When rhombohedral Pb$_{2}$Be$_{2}$S$_{3}$Se (space group R3m) is calculated with r2SCAN (remark: doubtful: it includes the strain energy of another functional's geometry), the formation energy per atom is -0.63 eV atom⁻¹.

When orthorhombic Ta$_{3}$B$_{4}$ (space group Immm) is calculated with PBEsol, the electronic density of states near the Fermi level (within about 0.2 eV) is 0.261 states/eV per atom.

When Nb4Mn4Ni4Tl3Ga (space group P-43m) (on the lattice of Nb4Mn4Ni4Al3Ga) is calculated with r2SCAN, the electronic density of states near the Fermi level (within about 0.4 eV) is 0.830 states/eV per atom.

When a sheet of Bi2O2ClBr (-1% biaxial strain in its plane) is calculated with r2SCAN, the conduction band minimum below the vacuum level is 4.53 eV.

When Mo3Al2C (space group P4132) (+3% biaxial strain in the (110) plane) is calculated with r2SCAN, the electronic density of states near the Fermi level (within about 0.4 eV) is 0.608 states/eV per atom, the E$_{strain}$ is 24.64 meV atom⁻¹ and the half-trace of the in-plane stress tensor (compression negative) is 9.989 GPa.

We ran rev-vdW-DF2 on monoclinic Hf$_{2}$TiTe$_{6}$ (space group C2/m) and found that its V/N is 28.8 Å³/atom.

When monoclinic BaPtP$_{6}$ (space group C2/m) is calculated with PET-OMat-S (machine-learned potential), the formation energy per atom is -0.49 eV atom⁻¹.

When GeF4 (space group C2/c) is calculated with M11, the theoretical minimum direct energy gap is 14.13 eV.